Simulation summary

We ran r²SCAN+rVV10 on amorphous Ta₂O₅-La₂O₃-HfO₂ (molar ratio 30.5:25.8:43.8) (remark: a learned potential made the glass; this method failed its lab check; its conductivities tend to be low) and found that its Allen-Feldman thermal conductivity (600 K) is 0.803 W/(m K). When amorphous Al₂O₃-La₂O₃ (28 mol% La₂O₃, balance Al₂O₃) is calculated with r²SCAN+rVV10 (remark: a learned potential made the glass; this method failed its lab check; its conductivities tend to be low), the Allen-Feldman thermal conductivity (600 K) is 1.17 W/(m K). When amorphous ZnO-Al₂O₃-Ga₂O₃-MgO (molar ratio 64.6:22.2:4.4:8.9) is calculated with r²SCAN+rVV10 (remark: a learned potential made the glass; this method failed its lab check; its conductivities tend to be low), the Allen-Feldman thermal conductivity (100 K) is 0.442 W/(m K), the Allen-Feldman thermal conductivity (150 K) is 0.604 W/(m K), the Allen-Feldman thermal conductivity (200 K) is 0.718 W/(m K), the Allen-Feldman thermal conductivity (250 K) is 0.798 W/(m K), the Allen-Feldman thermal conductivity (400 K) is 0.927 W/(m K) and the Allen-Feldman thermal conductivity (500 K) is 0.967 W/(m K). When amorphous Ta₂O₅-Nb₂O₅-Bi₂O₃-GeO₂ (molar ratio 55:15.3:9.9:19.8) is calculated with r²SCAN+rVV10 (remark: a learned potential made the glass; this method failed its lab check; its conductivities tend to be low), the Allen-Feldman thermal conductivity (600 K) is 0.756 W/(m K). We ran r²SCAN+rVV10 on amorphous Hf70Zr20Al10 oxide (remark: a learned potential made the glass; this method failed its lab check; its conductivities tend to be low) and found that its Allen-Feldman thermal conductivity (600 K) is 1.05 W/(m K). When amorphous Sn71Ga15In14 oxide is calculated with r²SCAN+rVV10 (remark: a learned potential made the glass; this method failed its lab check; its conductivities tend to be low), the Allen-Feldman thermal conductivity (600 K) is 0.927 W/(m K). We ran r²SCAN+rVV10 on amorphous Ge35As33Se32 (remark: a learned potential made the glass; this method failed its lab check; its conductivities tend to be low) and found that its Allen-Feldman thermal conductivity (100 K) is 0.172 W/(m K), its Allen-Feldman thermal conductivity (150 K) is 0.185 W/(m K), its Allen-Feldman thermal conductivity (200 K) is 0.191 W/(m K), its Allen-Feldman thermal conductivity (250 K) is 0.194 W/(m K), its Allen-Feldman thermal conductivity (400 K) is 0.197 W/(m K) and its Allen-Feldman thermal conductivity (500 K) is 0.198 W/(m K). We ran r²SCAN+rVV10 on amorphous Al₂O₃-SiO₂-TiO₂ (molar ratio 46:46.7:7.3) (remark: a learned potential made the glass; this method failed its lab check; its conductivities tend to be low) and found that its Allen-Feldman thermal conductivity (100 K) is 0.480 W/(m K), its Allen-Feldman thermal conductivity (150 K) is 0.722 W/(m K), its Allen-Feldman thermal conductivity (200 K) is 0.901 W/(m K), its Allen-Feldman thermal conductivity (250 K) is 1.03 W/(m K), its Allen-Feldman thermal conductivity (400 K) is 1.26 W/(m K) and its Allen-Feldman thermal conductivity (500 K) is 1.34 W/(m K). We ran r²SCAN+rVV10 on amorphous As43S40Se17 (remark: a learned potential made the glass; this method failed its lab check; its conductivities tend to be low) and found that its Allen-Feldman thermal conductivity (600 K) is 0.168 W/(m K). When amorphous HfO₂-Al₂O₃ (molar ratio 82.4:17.6) is calculated with r²SCAN+rVV10 (remark: a learned potential made the glass; this method failed its lab check; its conductivities tend to be low), the Allen-Feldman thermal conductivity (100 K) is 0.390 W/(m K), the Allen-Feldman thermal conductivity (150 K) is 0.555 W/(m K), the Allen-Feldman thermal conductivity (200 K) is 0.686 W/(m K), the Allen-Feldman thermal conductivity (250 K) is 0.785 W/(m K), the Allen-Feldman thermal conductivity (400 K) is 0.949 W/(m K) and the Allen-Feldman thermal conductivity (500 K) is 1.00 W/(m K). When amorphous Te₇₂Ge₁₉S₉ is calculated with r²SCAN+rVV10 (remark: a learned potential made the glass; this method failed its lab check; its conductivities tend to be low), the Allen-Feldman thermal conductivity (600 K) is 0.124 W/(m K). We ran r²SCAN+rVV10 on amorphous SiO₂-Na₂O-Al₂O₃ (molar ratio 83:11.1:5.8) (remark: a learned potential made the glass; the cells have voids; this method failed its lab check; its conductivities tend to be low) and found that its Allen-Feldman thermal conductivity (600 K) is 0.990 W/(m K). When amorphous Hf31Si25Al22Y22 oxide is calculated with r²SCAN+rVV10 (remark: a learned potential made the glass; this method failed its lab check; its conductivities tend to be low), the Allen-Feldman thermal conductivity (100 K) is 0.381 W/(m K), the Allen-Feldman thermal conductivity (150 K) is 0.531 W/(m K), the Allen-Feldman thermal conductivity (200 K) is 0.643 W/(m K), the Allen-Feldman thermal conductivity (250 K) is 0.724 W/(m K), the Allen-Feldman thermal conductivity (400 K) is 0.859 W/(m K) and the Allen-Feldman thermal conductivity (500 K) is 0.903 W/(m K). We ran r²SCAN+rVV10 on amorphous Sb37Ge6Te57 (remark: a learned potential made the glass; this method failed its lab check; its conductivities tend to be low) and found that its Allen-Feldman thermal conductivity (100 K) is 0.149 W/(m K), its Allen-Feldman thermal conductivity (150 K) is 0.155 W/(m K), its Allen-Feldman thermal conductivity (200 K) is 0.158 W/(m K), its Allen-Feldman thermal conductivity (250 K) is 0.159 W/(m K), its Allen-Feldman thermal conductivity (400 K) is 0.160 W/(m K) and its Allen-Feldman thermal conductivity (500 K) is 0.160 W/(m K). We ran r²SCAN+rVV10 on amorphous C₂₈Si₇₂ (density 2.301 g/cm³) (remark: a learned potential made the glass; this method failed its lab check; its conductivities tend to be low) and found that its Allen-Feldman thermal conductivity (100 K) is 0.384 W/(m K), its Allen-Feldman thermal conductivity (150 K) is 0.542 W/(m K), its Allen-Feldman thermal conductivity (200 K) is 0.638 W/(m K), its Allen-Feldman thermal conductivity (250 K) is 0.697 W/(m K), its Allen-Feldman thermal conductivity (400 K) is 0.779 W/(m K) and its Allen-Feldman thermal conductivity (500 K) is 0.802 W/(m K). When amorphous La₂O₃-Al₂O₃ (48 mol% Al₂O₃, balance La₂O₃) is calculated with r²SCAN+rVV10 (remark: a learned potential made the glass; this method failed its lab check; its conductivities tend to be low), the Allen-Feldman thermal conductivity (600 K) is 0.899 W/(m K). When amorphous Se₅₅Ge₄₅ is calculated with r²SCAN+rVV10 (remark: a learned potential made the glass; this method failed its lab check; its conductivities tend to be low), the Allen-Feldman thermal conductivity (100 K) is 0.174 W/(m K), the Allen-Feldman thermal conductivity (150 K) is 0.186 W/(m K), the Allen-Feldman thermal conductivity (200 K) is 0.192 W/(m K), the Allen-Feldman thermal conductivity (250 K) is 0.195 W/(m K), the Allen-Feldman thermal conductivity (400 K) is 0.198 W/(m K) and the Allen-Feldman thermal conductivity (500 K) is 0.198 W/(m K). We ran r²SCAN+rVV10 on amorphous Si₈₁N₁₂O₇ (density 2.475 g/cm³) (remark: a learned potential made the glass; this method failed its lab check; its conductivities tend to be low) and found that its Allen-Feldman thermal conductivity (600 K) is 0.831 W/(m K). We ran r²SCAN+rVV10 on amorphous (TeO₂)₀.₈(Li₂O)₀.₀₅(Nb₂O₅)₀.₁₅ (remark: a learned potential made the glass; this method failed its lab check; its conductivities tend to be low) and found that its Allen-Feldman thermal conductivity (100 K) is 0.305 W/(m K), its Allen-Feldman thermal conductivity (150 K) is 0.399 W/(m K), its Allen-Feldman thermal conductivity (200 K) is 0.466 W/(m K), its Allen-Feldman thermal conductivity (250 K) is 0.515 W/(m K), its Allen-Feldman thermal conductivity (400 K) is 0.597 W/(m K) and its Allen-Feldman thermal conductivity (500 K) is 0.623 W/(m K). We ran r²SCAN+rVV10 on amorphous Te₄₄Sb₃₉Ge₁₇ (remark: a learned potential made the glass; this method failed its lab check; its conductivities tend to be low) and found that its Allen-Feldman thermal conductivity (100 K) is 0.145 W/(m K), its Allen-Feldman thermal conductivity (150 K) is 0.150 W/(m K), its Allen-Feldman thermal conductivity (200 K) is 0.152 W/(m K), its Allen-Feldman thermal conductivity (250 K) is 0.153 W/(m K), its Allen-Feldman thermal conductivity (400 K) is 0.155 W/(m K) and its Allen-Feldman thermal conductivity (500 K) is 0.155 W/(m K). When amorphous La₂₀O₆₀Sc₂₀ is calculated with r²SCAN+rVV10 (remark: a learned potential made the glass; this method failed its lab check; its conductivities tend to be low), the Allen-Feldman thermal conductivity (600 K) is 0.955 W/(m K). When amorphous Ti64Hf14Nb13Si9 oxide is calculated with r²SCAN+rVV10 (remark: a learned potential made the glass; this method failed its lab check; its conductivities tend to be low), the Allen-Feldman thermal conductivity (600 K) is 1.20 W/(m K). When amorphous Si21Sb15Te64 is calculated with r²SCAN+rVV10 (remark: a learned potential made the glass; this method failed its lab check; its conductivities tend to be low), the Allen-Feldman thermal conductivity (600 K) is 0.120 W/(m K). When amorphous GeO₂-PbO (molar ratio 84:16) is calculated with r²SCAN+rVV10 (remark: a learned potential made the glass; this method failed its lab check; its conductivities tend to be low), the Allen-Feldman thermal conductivity (600 K) is 0.584 W/(m K). When amorphous Ge37Te63 is calculated with r²SCAN+rVV10 (remark: a learned potential made the glass; this method failed its lab check; its conductivities tend to be low), the Allen-Feldman thermal conductivity (100 K) is 0.133 W/(m K), the Allen-Feldman thermal conductivity (150 K) is 0.138 W/(m K), the Allen-Feldman thermal conductivity (200 K) is 0.139 W/(m K), the Allen-Feldman thermal conductivity (250 K) is 0.140 W/(m K), the Allen-Feldman thermal conductivity (400 K) is 0.141 W/(m K) and the Allen-Feldman thermal conductivity (500 K) is 0.142 W/(m K). When amorphous Al50B45Zr5 oxide is calculated with r²SCAN+rVV10 (remark: a learned potential made the glass; this method failed its lab check; its conductivities tend to be low), the Allen-Feldman thermal conductivity (600 K) is 1.15 W/(m K). When amorphous As31Ge12Sb9Se48 is calculated with r²SCAN+rVV10 (remark: a learned potential made the glass; this method failed its lab check; its conductivities tend to be low), the Allen-Feldman thermal conductivity (600 K) is 0.146 W/(m K). When amorphous B₇₆N₂₄ (density 2.393 g/cm³) is calculated with r²SCAN+rVV10 (remark: a learned potential made the glass; this method failed its lab check; its conductivities tend to be low), the Allen-Feldman thermal conductivity (100 K) is 0.477 W/(m K), the Allen-Feldman thermal conductivity (150 K) is 0.852 W/(m K), the Allen-Feldman thermal conductivity (200 K) is 1.20 W/(m K), the Allen-Feldman thermal conductivity (250 K) is 1.49 W/(m K), the Allen-Feldman thermal conductivity (400 K) is 2.03 W/(m K) and the Allen-Feldman thermal conductivity (500 K) is 2.23 W/(m K). When amorphous Zn77Ge13Si10 oxide is calculated with r²SCAN+rVV10 (remark: a learned potential made the glass; this method failed its lab check; its conductivities tend to be low), the Allen-Feldman thermal conductivity (100 K) is 0.442 W/(m K), the Allen-Feldman thermal conductivity (150 K) is 0.558 W/(m K), the Allen-Feldman thermal conductivity (200 K) is 0.632 W/(m K), the Allen-Feldman thermal conductivity (250 K) is 0.680 W/(m K), the Allen-Feldman thermal conductivity (400 K) is 0.753 W/(m K) and the Allen-Feldman thermal conductivity (500 K) is 0.775 W/(m K). When amorphous Se₅₅Te₂₈Ge₁₇ is calculated with r²SCAN+rVV10 (remark: a learned potential made the glass; this method failed its lab check; its conductivities tend to be low), the Allen-Feldman thermal conductivity (600 K) is 0.124 W/(m K). When amorphous Sb₅₃Te₄₇ is calculated with r²SCAN+rVV10 (remark: a learned potential made the glass; this method failed its lab check; its conductivities tend to be low), the Allen-Feldman thermal conductivity (600 K) is 0.164 W/(m K). We ran r²SCAN+rVV10 on amorphous SiO₂-Al₂O₃-CaO (molar ratio 69.8:18.3:11.8) (remark: a learned potential made the glass; this method failed its lab check; its conductivities tend to be low) and found that its Allen-Feldman thermal conductivity (600 K) is 1.06 W/(m K).